LDA predicts that Al2PSb (space group P-4m2) (+2.4% uniaxial strain along [110], other dimensions held) has an elastic strain energy of 4.529 meV atom⁻¹ and a stress along the uniaxial loading direction (positive for tension) of 2.514 GPa.
GGA-PBE gives trigonal ordered ZnS$_{0.5}$Te$_{0.5}$ (space group No. 156) (-1% isotropic strain within the (0001) plane) an elastic strain energy of 2.075 meV atom⁻¹ and an average in-plane normal stress (+ tensile, − compressive) of -1.134 GPa.
PET-OMat-S (machine-learned potential) predicts that cubic palladium (Pd) (space group No. 225) (+0.75% isotropic strain within the (001) plane) has an elastic strain energy of 0.414 meV atom⁻¹ and an average in-plane normal stress (+ tensile, − compressive) of 0.561 GPa.
PET-OMAD-S (machine-learned potential) predicts that rhombohedral ordered Mg$_{0.5}$Zn$_{0.5}$O (space group No. 166) (+1.5% (11-20) biaxial strain, out-of-plane dimension fixed) has an elastic strain energy of 5.080 meV atom⁻¹ and an average in-plane normal stress (+ tensile, − compressive) of 5.415 GPa.
LDA predicts that antifluorite Rb2Te (space group Fm-3m) (-3% uniaxial strain along [001], other dimensions held) has an elastic strain energy of 3.802 meV atom⁻¹ and a stress along the uniaxial loading direction (positive for tension) of -0.727 GPa.
r²SCAN gives hcp metallic lithium (ε = +3% along [0001], all other strain components zero) (remark: doubtful: the k-mesh, or the interpolation on it, may be too coarse) an elastic strain energy of 1.650 meV atom⁻¹ and a stress along the uniaxial loading direction (positive for tension) of 0.973 GPa.
GGA-PBEsol predicts that cubic cadmium(II) fluoride (+2.25% isotropic strain within the (001) plane) has an elastic strain energy of 7.198 meV atom⁻¹ and an average in-plane normal stress (+ tensile, − compressive) of 4.310 GPa.
MACE-MPA-0 (machine-learned potential) predicts that LiAlSi (space group F-43m) (-2% biaxial strain in the (110) plane) has an elastic strain energy of 6.065 meV atom⁻¹ and an average in-plane normal stress (+ tensile, − compressive) of -2.924 GPa.